LiLuS2 (R-3m), -1.5% biaxial strain in the (0001) plane | r²SCAN | volume 19 Å³/atom
orthorhombic Sr2Cu2CdGe3 (Amm2, orthorhombic) | GGA-PBEsol | volume 21 Å³/atom
trigonal In4Al2N5As (P3m1, trigonal) | r2SCAN+rVV10 | volume 15 Å³/atom
CaSeO3 (P21/c), +0.75% biaxial strain in the (010) plane | r²SCAN | volume 14 Å³/atom
triclinic SnTeS4 (P1, triclinic) | rev-vdW-DF2 | volume 24 Å³/atom
Ga4N2PAs (Cm) | GGA-PBEsol | volume 16 Å³/atom
cubic TiCo4Pt (F-43m, cubic) | r2SCAN+rVV10 (remark: doubtful) | volume 12 Å³/atom
rhombohedral LiZnSeH (R-3m, rhombohedral) | PBEsol+D3(BJ) (remark: doubtful: it relaxed to a cell whose proportions differ from the given one's by over 8%) | volume 15 Å³/atom
hexagonal LaCuAl (P-6m2, hexagonal) | SevenNet-0 (machine-learned potential) | volume 22 Å³/atom
trigonal Sr5PbSe6 (P-31m, trigonal) | r²SCAN | volume 31 Å³/atom
trigonal Be4CdTe5 (P3m1, trigonal) | GGA-PBEsol | volume 24 Å³/atom
rhombohedral MgCoSn2O6 (R3, rhombohedral) | r²SCAN | volume 11 Å³/atom